{"compound": "CdPuO4", "space_group": "Cmmm", "method": "r2SCAN+U", "net magnetization [μB/atom]": 0.0}
{"compound": "Ba6PdPtIn", "space_group": "P312", "method": "r2SCAN", "worst-axis ρ_0λ [×10⁻¹⁶ Ω m²]": 62.4}
{"compound": "SrPdCuSn2", "space_group": "I-4m2", "method": "r2SCAN", "atomic volume [Å3/atom]": 23}
{"compound": "SrCa2LaSe4", "space_group": "P2/m", "method": "r2SCAN+rVV10", "interband ε_2 at 0.5 eV": 0.08, "interband ε_2 at 0.75 eV": 0.37, "interband ε_2 at 1 eV": 1.3, "interband ε_2 at 1.25 eV": 0.64, "interband ε_2 at 1.5 eV": 1.1, "interband ε_2 at 2 eV": 0.50}
{"compound": "MgHfIrPt", "space_group": "F-43m", "method": "r2SCAN", "theoretical SOC-corrected band gap [eV]": 0.00}
{"compound": "RbInGa2Br8", "space_group": "P-3", "method": "r2SCAN+rVV10", "ab-plane effective electron mass [m0]": 0.49, "effective electron mass in the c direction [m0]": 0.48}
{"compound": "Rb2MoSe3", "space_group": "C2/m", "method": "r2SCAN+rVV10", "atomic volume [Å3/atom]": 34}
{"compound": "MgPd5Ga", "space_group": "P4/mmm", "method": "r2SCAN", "interband ε_2 at 0.5 eV": 47, "interband ε_2 at 0.75 eV": 32, "interband ε_2 at 1 eV": 23, "interband ε_2 at 1.25 eV": 22, "interband ε_2 at 1.5 eV": 22, "interband ε_2 at 2 eV": 19}
{"compound": "KGaAs2O7", "space_group": "P-1", "method": "r2SCAN shifted to the HSE06 gap", "static refractive index n(0)": 1.70, "high-frequency dielectric constant ε_∞": 2.89, "refractive index at 589 nm": 1.72, "long-wavelength birefringence": 0.030, "refractive-index anisotropy at 589 nm": 0.031, "Abbe number": 50}
{"compound": "CaCdCoF6", "space_group": "P-31c", "method": "r2SCAN+U", "theoretical direct gap E_g^dir [eV]": 3.52}
{"compound": "(H3O)PF6", "space_group": "P-1", "method": "HSE06", "theoretical band gap [eV]": 9.8}
{"compound": "SrCa2Ge6", "space_group": "P6/mmm", "method": "r2SCAN", "occupation n_4s per Ge atom": 1.5, "occupied Ge 4s band center relative to the Fermi level [eV]": -8.50, "occupation n_4p per Ge atom": 3.1, "occupied Ge 4p band center relative to the Fermi level [eV]": -3.13}
{"compound": "YPdAs", "space_group": "Pnma", "method": "r2SCAN", "elastic constant C44 [GPa]": 60.2, "elastic constant C55 [GPa]": 49.2, "elastic constant C66 [GPa]": 64.7}
{"compound": "Rb2SeCl4", "space_group": "I4/mmm", "method": "r2SCAN+SOC", "energy separation of the spin-split valence bands [meV]": 0.00, "spin-splitting parameter α of the valence band [eV Å]": 0.00, "spin splitting Δ_CB [meV]": 0.00, "SOC-induced spin-splitting parameter α (conduction band) [eV Å]": 0.00}
{"compound": "Ca3ScSn12", "space_group": "P4/mmm", "method": "r2SCAN", "ratio of absorption cross-section to particle volume for a small sphere suspended in water at wavelengths of 400 to 700 nm [μm²/μm³]": 9.9, "ratio of absorption cross-section to particle volume for a small sphere suspended in water at wavelengths of 700 to 1350 nm [μm²/μm³]": 1.9}
{"compound": "MgMnCu4Zn2", "space_group": "P4/mmm", "method": "r2SCAN", "atomic volume [Å3/atom]": 13}